am-InGaZnO₄, O atom (bonded to 1 In, 1 Ga and 1 Zn; 3.54 Å from the defect) at an O vacancy holding one H (charge +1; as H on metal; the missing O was bonded to 2 In and 1 Ga; nearest metals Ga at 1.8 Å, In at 2.2 Å, In at 3.0 Å, Ga at 3.7 Å and Ga at 3.7 Å) / HSE06 on r2SCAN geometries (remark: such values missed their lab check; a learned potential made the glass) / ¹⁷O quadrupole coupling C_Q (eQV_zz/h) 6.00 MHz